First-principles data

| crystal | space group | theory | ε2^inter(3 eV) | ε2^inter(5 eV) |
|---|---|---|---|---|
| YMg4Au2 | P42/mnm | DFT (r2SCAN) | 8.2 | 4.2 |
| Sr3Pd4Zn2 | C2/m | DFT (r2SCAN) | 6.7 | 3.6 |